DFT results

Q: What does DFT-HSE06 give for NaInGeO4 [Pnma]?
A: The calculated smallest valence-to-conduction band separation at the same k-point is 4.12 eV.

Task: estimate the DFT-PBE result for a dielectric stack of 2.3 nm HfO2 over 0.5 nm SiO2 topped with WC and containing 1 capping-plane aluminum and 3 oxygen-plane nitrogen atoms.
Answer: work of separation 6.97 J m⁻²

Q: What does DFT-r2SCAN give for YMgH5 [P4/mmm]?
A: The volume is 9 Å3/atom.

Q: What does DFT-r2SCAN give for Ni2InGa2 [P-3m1]?
A: The incompressibility is 128 GPa.

Q: What does DFT-r2SCAN give for ZnGeP2S6 [P-31c]?
A: The density is 2.96 g/cm3, the formation energy with respect to competing phases is 49 meV/atom and the cohesive energy of the solid is 3.36 eV/atom.

Q: What does DFT-PBEsol give for InAs (ε = +1.2%)?
A: The formation energy with respect to the binary compounds is 0.0 meV/atom.

Q: What does RPBE give for the (10-12) LaCuSn surface [P6_3/mmc]?
A: The RPBE ΔE_ads(*C) is 2.31 eV.

Task: estimate the r²SCAN+rVV10 result for PbZr3Si4O16 [P-4m2].
Answer: total magnetic moment per atom 0.0 μ_B/atom